| Crystal | System | Functional | Remark | Result |
|---|---|---|---|---|
| ZrCl4 on amorphous Si3N4 (4.3 NH2 and 4.3 NH per nm²) | coverage 0.86 per nm², intact | HSE06-D3//r2SCAN+rVV10 | not checked against measurements; one small patch, and a learned potential made the glass; the surface is metastable, as it has a lower form | electronic adsorption energy ΔE_ads, exothermic negative -2.35 eV |
| atomic F adsorbed on bare cubic TaN(100), distorted | coverage 0.65 per nm² | r2SCAN+rVV10 | this method missed its lab check; distant slab atoms move, so it may depend on the cell's size; the thin slab distorts; the surface is metastable, as it has a lower form | electronic adsorption energy ΔE_ads, exothermic negative -5.93 eV; adsorption energy per half F2 molecule consumed, free F2 as reference -5.07 eV |
| adsorbed MoF6 on Mo(110) with preadsorbed F at 7.1 atoms/nm² | 1.12 nm² cell | r2SCAN+rVV10//rev-vdW-DF2 | the same calculation in rev-vdW-DF2 missed its lab check on clean surfaces; the layer rearranges into a higher form than its reference, and a lower one may exist; an adsorbed state may be short-lived | adsorbate binding energy (negative = attractive) -2.93 eV; change in adsorption energy relative to the clean surface (positive = weaker binding) 0.44 eV |
| bis(1-dimethylamino-2-methyl-2-propoxo)tin adsorbed on α-cristobalite SiO2(101) with 4.9 single silanols per nm² | coverage 0.61 per nm², intact | r2SCAN+rVV10 | this method missed its lab check; partly dissociated, with a bond stretched by over 18% | electronic adsorption energy ΔE_ads, exothermic negative -1.44 eV |
| hexafluorobutadiene adsorbed on Si(100)-(2×1), with one NH2 and one H on each dimer, and every NH2 on the same side of the row | coverage 0.85 per nm², intact | RPBE-D3//r2SCAN+rVV10 | not checked against measurements; at best metastable, as a reacted form is lower in r2SCAN+rVV10 | electronic adsorption energy ΔE_ads, exothermic negative -0.33 eV |
| (benzene)(1,3-cyclohexadiene)ruthenium adsorbed on Ru(0001), with a quarter layer of O in hcp hollows (2×2) | coverage 0.99 per nm², intact | rev-vdW-DF2 | not checked against measurements | electronic adsorption energy ΔE_ads, exothermic negative -1.14 eV |
| BCl3 adsorbed on fluorinated α-Al2O3(0001), with 15.3 bridging F per nm² | coverage 0.73 per nm², intact | RPBE-D3//r2SCAN+rVV10 | not checked against measurements | electronic adsorption energy ΔE_ads, exothermic negative -0.29 eV |
| TaF5 adsorbed on Ir(111), with a quarter layer of O in fcc hollows (2×2) | coverage 0.98 per nm², intact | vdW-DF2 | not checked against measurements; counts from the monomer, though the vapour can be largely dimers; a bond of the surface opens | electronic adsorption energy ΔE_ads, exothermic negative -0.95 eV |